compound	space group	method	modulus of elasticity in shear [GPa]	E [GPa]
HfAl2	Fd-3m	r2SCAN	107	250
tetragonal C3Y3Zn	P4/mmm	r2SCAN+D4	58	148
Ba2Sb2O7	Imma	r2SCAN	76	193
Ac2InTe	R-3m	r2SCAN+rVV10	20	52
triclinic Li8Mg7O16Rb8Ti	P1	r2SCAN	26	67
orthorhombic Au5Pd3	Cmmm	r2SCAN	33	93
tetragonal BGaNb4	P4/mcc	r2SCAN	118	294
TiAl3-type Pd3In	I4/mmm	r2SCAN	48	131
monoclinic AuMn16Rh15Si16	Cm	r2SCAN	75	195
rhombohedral Br2Gd2Se	R-3m	r2SCAN+D4	12	30
triclinic O48Sc7Sr16TiW8	P-1	r2SCAN+U	74	193
FeAs2O6	P-31m	r2SCAN	70	183
tetragonal PbSc3	I4/mmm	r2SCAN	41	102
rhombohedral CZr3	R-3m	r2SCAN	46	123
Cd2GeSiN4	I-4	r2SCAN	84	218
monoclinic AsHo5Te5	C2/m	r2SCAN+rVV10	38	93